{"compound": "FeGe3O8", "space_group": "P2/m", "method": "r2SCAN+U", "highest magnetic moment on any atom [Bohr magnetons]": 3.34, "volume magnetization μ0M [T]": 0.00, "energy of the lowest non-ferromagnetic order relative to the ferromagnetic state [meV per magnetic atom]": -100.3}
{"compound": "zirconium diiodide", "space_group": "R-3, No. 148", "method": "r2SCAN+rVV10", "highest magnetic moment on any atom [Bohr magnetons]": 0.28, "volume magnetization μ0M [T]": 0.04, "energy of the lowest non-ferromagnetic order relative to the ferromagnetic state [meV per magnetic atom]": 23}